Crystal  Symmetry  Functional  Remark  ω_max(Γ) [cm^-1]
TaCr5  Cmmm  SevenNet-l3i5 (machine-learned potential)  without LO-TO splitting  287